Computed values

| Compound | Method | Remark | Density [g/cm³] | Young's modulus [GPa] | Mean coordination of the cations | Mean bond length [Å] | Formation energy [eV/atom] |
|---|---|---|---|---|---|---|---|
| amorphous Zr45Hf34Y21 oxynitride with 8% N | r²SCAN+rVV10 | a learned potential made the glass | 6.842 | 134 | 6.32 | 2.165 | -3.55 |